First-principles data

Crystal; Space group; Case; Functional; Remark; Result
niobium nitride (NbN); P-6m2, hexagonal; Pd diffusion via vacancies, substitutional on the Nb site, paired with a Nb vacancy, chemical potentials limited by the elemental phases or spontaneous vacancy formation, competing compounds neglected; RPBE on r2SCAN geometries; "the same calculation in r2SCAN missed its lab check; diffusion in real samples may be far faster"; "activation energy of diffusion with equilibrium vacancies (Nb-rich) 4.98 eV; activation energy of diffusion with equilibrium vacancies (N-rich) 3.08 eV"
Os; P63/mmc, hexagonal; Cr diffusion via vacancies, substituting for Os, as a complex with a vacant Os site; RPBE on r2SCAN geometries; the same calculation in r2SCAN missed its lab check on differences between solutes; "activation energy of diffusion with equilibrium vacancies 5.93 eV; activation energy of diffusion at a fixed vacancy concentration 2.86 eV"
intermetallic NbAl3; I4/mmm, tetragonal; Os diffusion via vacancies, substitutional on the Al site, paired with an Al vacancy, chemical potentials limited by the elemental phases or spontaneous vacancy formation, competing compounds neglected; RPBE on r2SCAN geometries; "the same calculation in r2SCAN missed its lab check; diffusion in real samples may be far faster"; "activation energy of diffusion with equilibrium vacancies (Nb-rich) 2.65 eV; activation energy of diffusion with equilibrium vacancies (Al-rich) 3.21 eV"
Hf; P63/mmc; Os migration by the vacancy mechanism, on Hf's site, paired with a vacancy of Hf; RPBE on r2SCAN geometries; the same calculation in r2SCAN missed its lab check on differences between solutes; "activation energy of diffusion with equilibrium vacancies 3.01 eV; activation energy of diffusion at a fixed vacancy concentration 0.77 eV"